Computed values

compound	symmetry	system	method	remark	result
AlCInTe(11-20) surface	R3m, rhombohedral	5.8 Å thick	GGA-PBE	-	ionization potential 4.66 eV
STe2Zn3	Cm, monoclinic	-	PET-MAD-S 1.6 (machine-learned potential)	-	formation energy -0.68 eV/atom
TiBiScRuO6	R3	-	WC	doubtful: it includes the strain energy of another functional's geometry	energy of mixing from TiBiSc2O6 and TiBiRu2O6 in the R3 structure -9.698 meV/atom
As4CdMgSi2	I-4, tetragonal	-	r2SCAN meta-GGA	-	static dielectric constant 12.2
Ge2N2O	Cmc21, orthorhombic	-	DFT-LDA	-	calculated smallest direct gap 2.661 eV
Cs2PtI6	Fm-3m	neutral Cs vacancy, 36-atom cell, from the pure elements	MACE-MPA-0 (machine-learned potential)	-	formation energy 3.42 eV
oP10-B4Fe(010) surface	-	5.3 Å thick	GGA-PBEsol	-	mean distance to the nearest neighbour 1.730 Å; distance between the film's outermost nuclei 4.645 Å; shortest distance between two atoms 1.619 Å
AgBP2S6	C2, monoclinic	-	r2SCAN+rVV10	-	hole mass (harmonic mean over directions) 0.915 m_e
1T-TaSe2	P-3m1	P substituting for Se, under -2.25% of biaxial strain in the (0001) plane, 12.5% P	PBE+D3(BJ)	-	lattice constant a 3.361 Å; lattice constant c 6.107 Å; mean distance from the doped site to its 3 nearest neighbours 2.459 Å; change in volume per atom -1.923 %
OSb2Te2	C2/m, monoclinic	-	PBE+D3(BJ)	-	volume 26.3 Å³/atom
S2SeSn2Te	P3m1, trigonal	v(Se)× center (site 2 of 2), relative to the pure elements, supercell of 36 atoms	PBE+D3(BJ)	-	formation energy 1.32 eV
PtS2	-	sheet, under +2% of biaxial strain in its plane	GGA-PBEsol	-	calculated widest gap near the Fermi level 1.655 eV; calculated gap between filled and empty levels 1.655 eV
B3NbV2	I4/mmm, tetragonal	-	DFT-LDA	-	formation energy -0.43 eV/atom
BaNb2O6Sr	P4/mmm, tetragonal	-	GGA-PBE	-	density of states within about 0.4 eV of the Fermi level 0.245 states/eV per atom
Mg3O4Zn	Cmmm, orthorhombic	v(Zn)× center, supercell of 32 atoms	DFT-LDA	-	net spin moment of the cell 1.99 μB; largest spin moment on one atom 0.184 μB
CrB-type CaSi	-	O(i)× center, supercell of 32 atoms	GGA-PBEsol	-	density of states within about 0.4 eV of the Fermi level 0.391 states/eV per atom
Ge3La3Sc(11-20) surface	P-6m2, hexagonal	7.0 Å thick	GGA-PBE	-	mean distance to the nearest neighbour 2.863 Å; distance between the film's outermost nuclei 5.079 Å; shortest distance between two atoms 2.646 Å
BaN2	C2/c, monoclinic	C(N) center, 1 of 16 replaced	GGA-PBEsol	-	density of states within about 0.4 eV of the Fermi level 0.479 states/eV per atom
GeO7SiY2	Cm, monoclinic	-	GGA-PBE	doubtful	hole mass (harmonic mean over directions) 3.008 m_e
Cd4SSe3(010) surface	Cm, monoclinic	10.6 Å thick	revPBE+D3(BJ)	-	electron affinity 4.09 eV
AuSi3Sr(100) surface	I4mm, tetragonal	8.8 Å thick	r2SCAN meta-GGA	-	work function 3.73 eV
MoS4W	Cm, monoclinic	2D sheet, number of layers: 2	DFT-LDA	-	hole mass (harmonic mean over directions) 0.958 m_e
MoW3S8	-	sheet	GGA-PBEsol	-	electron affinity 3.91 eV
BaSnF4	P4/nmm	sheet, 1 layer	PBE+D3(BJ)	-	electron affinity 1.41 eV
CdMgTe2	P3m1, trigonal	-	HSE06@PBE	-	calculated smallest direct gap 2.221 eV
Li5Cl3Br2	R-3m	(11-20) surface, 7.2 Å film	HSE06 hybrid DFT	-	calculated band gap 5.85 eV
rhombohedral Al4C3	-	v(C)× center (6-fold site), (0001) biaxial strain ε = -1.5%, 28-atom cell, C-rich limit	BLYP	doubtful: it includes the strain energy of another functional's geometry	formation energy 3.21 eV
ZnSiN2	R3m	Li substituting for Zn, under +0.8% of biaxial strain in the (0001) plane (on the ordered crystal's own axes), 1 in 7	PBE+D3(BJ)	-	lattice constant a 3.084 Å; lattice constant c 15.48 Å; mean distance from the doped site to its 4 nearest neighbours 1.951 Å; change in volume per atom -0.131 %
Sc3AlIn2N6	P31m	neutral Al-on-In antisite, 36-atom cell	HSE06 hybrid DFT	-	calculated widest gap near the Fermi level 2.790 eV; calculated gap between filled and empty levels 2.790 eV
TaNbP2	Imm2	S substituting for P (next to 4 Nb and 2 Ta), under +0.5% of biaxial strain in the (010) plane ({100} on the underlying tetragonal axes), 1 in 18	DFT-LDA	-	substitution energy -0.54 eV
B33 NiZr(110) surface	Cmcm, orthorhombic	9.3 Å thick	r2SCAN meta-GGA	-	work function 2.87 eV
Ga4PAs3	R3m	(11-20) surface, 6.0 Å film	GGA-PBE	-	electron affinity 4.72 eV